DFT results

Compound, Space group, Method, Result
Tl4CePu3O12, C2/m, r2SCAN+U, thallium 6s occupation number per atom 1.8; occupied Tl 6s band center relative to the valence band maximum -2.72 eV; thallium 6p occupation number per atom 0.5; occupied Tl 6p band center relative to the valence band maximum -2.67 eV; cerium 5d occupation number per atom 1.4; occupied Ce 5d band center relative to the valence band maximum -3.56 eV
BiZr₄Te₃, No. 59, r2SCAN+rVV10, bismuth 6s occupation number per atom 1.7; occupied Bi 6s band center relative to the Fermi level -11.11 eV; bismuth 6p occupation number per atom 3.5; occupied Bi 6p band center relative to the Fermi level -2.63 eV; zirconium 4d occupation number per atom 3.1; occupied Zr 4d band center relative to the Fermi level -2.39 eV
SrHf4N6, Cmcm, r2SCAN, hafnium 5d occupation number per atom 2.0; occupied Hf 5d band center relative to the valence band maximum -3.13 eV; nitrogen 2p occupation number per atom 4.2; occupied N 2p band center relative to the valence band maximum -2.50 eV
MnAsSe, No. 14, r2SCAN, selenium 4p occupation number per atom 4.6; occupied Se 4p band center relative to the Fermi level -4.01 eV
LaYbAl3O7, P21, r2SCAN, lanthanum 5d occupation number per atom 1.1; occupied La 5d band center relative to the Fermi level -7.14 eV; lanthanum 4f occupation number per atom 0.2; occupied La 4f band center relative to the Fermi level -6.05 eV; ytterbium 5d occupation number per atom 0.8; occupied Yb 5d band center relative to the Fermi level -6.93 eV
Sr2NiAgAs2, P-6m2, r2SCAN, nickel 3d occupation number per atom 9.0; occupied Ni 3d band center relative to the Fermi level -1.01 eV; silver 4d occupation number per atom 9.8; occupied Ag 4d band center relative to the Fermi level -5.33 eV; arsenic 4s occupation number per atom 1.7; occupied As 4s band center relative to the Fermi level -10.86 eV
C₁₆H₂₀MnN₈O₆, No. 2, r2SCAN+rVV10, nitrogen 2p occupation number per atom 3.1; occupied N 2p band center relative to the valence band maximum -5.84 eV; hydrogen 1s occupation number per atom 0.6; occupied H 1s band center relative to the valence band maximum -7.49 eV
LaAu₃Al₂, No. 63, r2SCAN, aluminum 3p occupation number per atom 2.5; occupied Al 3p band center relative to the Fermi level -3.72 eV
C₁₂H₁₆Cd₅Cl₂N₂₈O₂, No. 2, r2SCAN+rVV10, nitrogen 2p occupation number per atom 3.3; occupied N 2p band center relative to the valence band maximum -4.38 eV; hydrogen 1s occupation number per atom 0.7; occupied H 1s band center relative to the valence band maximum -5.18 eV; chlorine 3p occupation number per atom 5.7; occupied Cl 3p band center relative to the valence band maximum -1.70 eV
CaCu₃Ge, No. 63, r2SCAN, copper 3d occupation number per atom 9.8; occupied Cu 3d band center relative to the Fermi level -3.04 eV; germanium 4s occupation number per atom 1.6; occupied Ge 4s band center relative to the Fermi level -8.76 eV; germanium 4p occupation number per atom 3.7; occupied Ge 4p band center relative to the Fermi level -2.87 eV
Sc₄Mn₂Zn₃C₃, No. 15, r2SCAN, carbon 2p occupation number per atom 3.5; occupied C 2p band center relative to the Fermi level -2.99 eV
Sc3Co2Ge7, Cmmm, r2SCAN, germanium 4p occupation number per atom 2.8; occupied Ge 4p band center relative to the Fermi level -3.83 eV
Na2AgSrBr5, Cmc21, r2SCAN+rVV10, silver 4d occupation number per atom 9.9; occupied Ag 4d band center relative to the valence band maximum -1.78 eV; bromine 4p occupation number per atom 5.7; occupied Br 4p band center relative to the valence band maximum -1.66 eV
Ta₄Nb₃Mo, No. 123, r2SCAN, tantalum 5d occupation number per atom 3.9; occupied Ta 5d band center relative to the Fermi level -1.73 eV; niobium 4d occupation number per atom 4.3; occupied Nb 4d band center relative to the Fermi level -1.70 eV; molybdenum 4d occupation number per atom 5.4; occupied Mo 4d band center relative to the Fermi level -1.92 eV
matlockite-type calcium hydride chloride, -, r2SCAN, hydrogen 1s occupation number per atom 1.7; occupied H 1s band center relative to the valence band maximum -0.97 eV; chlorine 3p occupation number per atom 5.8; occupied Cl 3p band center relative to the valence band maximum -2.66 eV
Cs2RbTlF4, P2/m, r2SCAN, thallium 6p occupation number per atom 0.5; occupied Tl 6p band center relative to the valence band maximum -2.42 eV; fluorine 2p occupation number per atom 5.8; occupied F 2p band center relative to the valence band maximum -1.65 eV
Pd₄CuAs₂, No. 123, r2SCAN, arsenic 4p occupation number per atom 3.5; occupied As 4p band center relative to the Fermi level -4.76 eV
Ag₂Ga₅Al₄, No. 12, r2SCAN, silver 4d occupation number per atom 9.7; occupied Ag 4d band center relative to the Fermi level -5.56 eV; gallium 4s occupation number per atom 1.2; occupied Ga 4s band center relative to the Fermi level -5.50 eV; gallium 4p occupation number per atom 1.9; occupied Ga 4p band center relative to the Fermi level -4.18 eV
La2Ir4SnAs3, P-4m2, r2SCAN, tin 5s occupation number per atom 1.3; occupied Sn 5s band center relative to the Fermi level -8.10 eV; tin 5p occupation number per atom 2.5; occupied Sn 5p band center relative to the Fermi level -3.97 eV; arsenic 4s occupation number per atom 1.5; occupied As 4s band center relative to the Fermi level -12.22 eV
Zr6Sb2As, Amm2, r2SCAN, arsenic 4s occupation number per atom 1.4; occupied As 4s band center relative to the Fermi level -12.29 eV; arsenic 4p occupation number per atom 3.6; occupied As 4p band center relative to the Fermi level -4.48 eV
Sr₅ZnIn₄, No. 123, r2SCAN, zinc 3d occupation number per atom 10; occupied Zn 3d band center relative to the Fermi level -7.09 eV; indium 5s occupation number per atom 1.6; occupied In 5s band center relative to the Fermi level -5.17 eV; indium 5p occupation number per atom 2.7; occupied In 5p band center relative to the Fermi level -1.20 eV
Hf₂PdCu₃Al₂, No. 156, r2SCAN, hafnium 5d occupation number per atom 3.1; occupied Hf 5d band center relative to the Fermi level -2.60 eV; palladium 4d occupation number per atom 9.2; occupied Pd 4d band center relative to the Fermi level -4.21 eV; copper 3d occupation number per atom 9.6; occupied Cu 3d band center relative to the Fermi level -3.78 eV
Ba₅Ga₅Pb, No. 187, r2SCAN, barium 5p occupation number per atom 6.0; occupied Ba 5p band center relative to the Fermi level -14.16 eV; gallium 4s occupation number per atom 1.3; occupied Ga 4s band center relative to the Fermi level -5.84 eV; gallium 4p occupation number per atom 2.5; occupied Ga 4p band center relative to the Fermi level -2.36 eV
TlAg₂PtBr₈, No. 2, r2SCAN+rVV10, thallium 6s occupation number per atom 1.7; occupied Tl 6s band center relative to the Fermi level -4.67 eV; thallium 6p occupation number per atom 1.1; silver 4d occupation number per atom 9.8; occupied Ag 4d band center relative to the Fermi level -2.94 eV; platinum 5d occupation number per atom 8.3